Computed values

At the HSE06 level, v_{Ca} in Ca3AsN (Pnma) (8d site (0.22, 0.02, 0.72)) (remark: further charges may be stable) shows a transition level above valence band (-1/-2) of 0.12 eV and a transition level below conduction band (-1/-2) of 1.58 eV.
According to HSE06, S_{P} in CuP10 (P-1) (on the 2i (0.25, 0.91, 0.55) site) has a transition level above valence band (+1/0) of 1.38 eV, a transition level below conduction band (+1/0) of 0.29 eV, a transition level above valence band (0/-1) of 1.47 eV and a transition level below conduction band (0/-1) of 0.20 eV.
According to HSE06, v_{Bi} in Ag2BiSbS4 (Imma) (remark: By its imaginary polar vibration the perfect crystal would distort at 0 K, and these numbers are for the undistorted form) has a transition level above valence band (0/-1) of 0.00 eV, a transition level below conduction band (0/-1) of 1.01 eV, a transition level above valence band (-1/-2) of 0.00 eV, a transition level below conduction band (-1/-2) of 1.01 eV, a transition level above valence band (-2/-3) of 0.00 eV and a transition level below conduction band (-2/-3) of 1.01 eV.
At the HSE06 level, Si_{Al} in strontium aluminate (P63) (multiplicity 6, Wyckoff letter c, fractional position 0.02, 0.34, 0.7) (remark: further charges may be stable) shows a transition level above valence band (+1/-1) of 5.67 eV and a transition level below conduction band (+1/-1) of 0.16 eV.
At the r2SCAN+rVV10 with HSE06 band edges level, Sb_{S} in YSbS3 (P21/m) (Wyckoff position 2e at (0.46, 0.25, 0.33)) shows a transition level above valence band (+1/-1) of 0.83 eV and a transition level below conduction band (+1/-1) of 0.56 eV.
At the r2SCAN with HSE06 band edges level, P on Al's site in wurtzite AlN (P63mc) shows a transition level above valence band (+2/0) of 4.08 eV, a transition level below conduction band (+2/0) of 1.52 eV, a transition level above valence band (0/-2) of 4.80 eV and a transition level below conduction band (0/-2) of 0.80 eV.
At the HSE06 level, Se_{i} in BaIn2Se4 (Fddd) (remark: further charges may be stable) shows a transition level above valence band (+2/0) of 0.51 eV, a transition level below conduction band (+2/0) of 2.16 eV, a transition level above valence band (0/-2) of 1.92 eV and a transition level below conduction band (0/-2) of 0.75 eV.
Measurements on ZnS (phase not stated) find a defect level above the valence band of 150 meV, or 0.15 eV (for Li, acceptor). According to DD-RSH-CAM, Li_{Zn} in 6H-zinc sulfide (position 2a, x/a = 0, y/b = 0, z/c = 0) (remark: further charges may be stable) has a transition level above valence band (+1/0) of 0.59 eV, a transition level below conduction band (+1/0) of 3.52 eV, a transition level above valence band (0/-1) of 0.65 eV and a transition level below conduction band (0/-1) of 3.46 eV.
According to DD-RSH-CAM, Nb_{Hf} in Hf3TiO8 (I-42m) (4d site at (0, 0.5, 0.25)) has a transition level above valence band (+1/0) of 4.17 eV, a transition level below conduction band (+1/0) of 2.11 eV, a transition level above valence band (0/-1) of 4.72 eV and a transition level below conduction band (0/-1) of 1.56 eV.
At the r2SCAN with HSE06 band edges level, interstitial O in Ge3SiO8 (P3221) shows a transition level above valence band (+2/+1) of 1.48 eV, a transition level below conduction band (+2/+1) of 4.38 eV, a transition level above valence band (+1/0) of 1.66 eV, a transition level below conduction band (+1/0) of 4.19 eV, a transition level above valence band (0/-1) of 3.36 eV and a transition level below conduction band (0/-1) of 2.50 eV.
At the PBE0 level, S on O's site next to interstitial K in α-quartz SiO2 (P3221) (remark: S_O–K_i(+1) is lower with its parts further apart; the host may rearrange around S_O–K_i(-1)) shows a transition level above valence band (+1/-1) of 6.65 eV.
At the HSE06 level, a K-on-Zn antisite in rhombohedral K4ZnAs2 (#166) shows a transition level above valence band (+2/+1) of 0.52 eV, a transition level below conduction band (+2/+1) of 0.91 eV, a transition level above valence band (+1/0) of 1.27 eV and a transition level below conduction band (+1/0) of 0.16 eV.